crystal  symmetry  case  theory  result
Ti28CsB32O8N8  P3m1, no. 156  -  r2SCAN+rVV10  magnetic moment 0.0 Bohr magnetons per atom
Pd5NiMn2  Cmmm, no. 65  (221) facet  DFT-r2SCAN  E_vac − E_F 4.6 eV